First-principles data

MACE-MPA-0 (machine-learned potential) gives MnPdPtCo (P4mm) (remark: doubtful: it relaxed to a cell whose proportions differ from the given one's by over 8%) a bulk modulus of 153 GPa.
SCAN predicts that Co2NF (P-4m2, #115) (at 5 GPa) has a density of states within about 0.2 eV of the Fermi level of 0.370 states/eV per atom and a mean Fermi velocity of 2.481 10⁵ m/s.
PBE+D4 gives CdMgSSe (P3m1) (+1% uniaxial strain along [1-100]) a mean electron mass of 0.16 m_e.
MACE-MPA-0 (machine-learned potential) predicts that δ-H3AlO3 (-2% biaxial strain in the (001) plane) has an energy relative to the unstrained cell of 4.710 meV/atom and a mean in-plane stress, positive in tension of -5.723 GPa.
DFT (PBE) predicts that RbLuTi2O6 (Amm2, #38) has an energy of formation of -2.95 eV/atom.
GW (G₀W₀@PBE) predicts that Al4PAs3 (P-43m) (-2% uniaxial strain along [001]) has a theoretical band gap of 1.74 eV.
DFT (PBE) predicts that GeSiO4 (Cmmm) has a bulk modulus of 237 GPa.
r2SCAN meta-GGA gives SiC (R3m, #160) (at 3 GPa) a density of states within about 0.2 eV of the Fermi level of 0.135 states/eV per atom.
PBE+D2 gives 2H-AlN (-2% uniaxial strain along [0001]) a hole mass (harmonic mean over directions) of 0.665 m_e, an energy relative to the unstrained cell of 4.483 meV/atom and a uniaxial stress, positive in tension of -6.595 GPa.
DFT (PBE) predicts that AuPbO2 (P63/mmc, #194) (+1.6% uniaxial strain along [0001]) has a volume of 19.0 Å³/atom.
HSE06@PBE predicts that a two-dimensional crystal of CdSeMoO6 has an electron affinity of 4.59 eV.
PET-OMat-S (machine-learned potential) predicts that TaCrC2 (R-3m, #166) has an elastic constant C44 of 168.7 GPa, a Poisson's ratio (Hill average) of 0.229, a longitudinal speed of sound in a polycrystal of 6.394 km/s, a transverse speed of sound in a polycrystal of 3.789 km/s and an elastic Debye temperature of 578.3 K.
DFT (PBE) predicts that NiSi2 (Fm-3m, #225) (+2.4% biaxial strain in the (001) plane) has a density of 4.639 g/cm³, a mean distance to the nearest neighbour of 2.374 Å, a shortest distance from Si to its first shell of neighbours of 2.374 Å, a longest distance from Si to its first shell of neighbours of 2.374 Å and a strain normal to the (001) plane of -3.147 %. In experiments on unstrained NiSi2 (Fm-3m), the density is 4.83 g/cm³.
HSE06 hybrid DFT gives LiCaSb (P4/nmm, #129) (+1% biaxial strain in the (001) plane) a theoretical smallest direct gap of 1.527 eV.
DFT (PBEsol) gives ZrN (P63/mmc, #194) (remark: doubtful) a mean Fermi velocity of 4.751 10⁵ m/s.
DFT (PBEsol) predicts that calcite CaCO3 (R-3c) (at 2 GPa) has a lowest optical phonon at the zone centre (negative if imaginary) of 85.11 cm⁻¹, a mean electronic relative permittivity of 2.823, a long-wavelength refractive index (mean over directions) of 1.680 and a birefringence (extraordinary less ordinary index) of -0.196. As measured, CaCO3 (R-3c) at ambient pressure has a refractive index of 1.59 (293 K, average value). As measured, CaCO3 (calcite, R-3c) at ambient pressure has an electronic permittivity of 2.683 (in the basal plane, extrapolated from visible refractive index, refractive index dispersion) and a size of the birefringence of 0.172 (optically negative).